Calculations on a silicon dopant on a zirconium site neighboring a germanium dopant on a zirconium site in monoclinic zirconia (charge -2, atom: Ge with 3 O at 1.89 to 2.32 Å, part of the defect) with HSE06 ΔSCF on r2SCAN geometries (remark: such values missed their lab check) yield a Ge 2p core-level binding energy shift relative to substitutional Ge on the Zr site in charge state 0 of -1.72 eV.